Formula	Space group	System	Method	Remark	Result	observed
rutile HfO2	P42/mnm	-	r2SCAN meta-GGA	-	lattice constant a 4.816 Å; lattice constant c 3.206 Å; density 9.398 g/cm³; mean distance to the nearest neighbour 2.078 Å; mean distance from Hf to its 6 nearest neighbours 2.080 Å	HfO2 (phase not stated): density 10.108 g/cm³ (X-ray diffraction)
trigonal RhCo	P-3m1, #164	(11-20) facet, 7.8 Å thick film	HISS	doubtful	work function 4.29 eV	-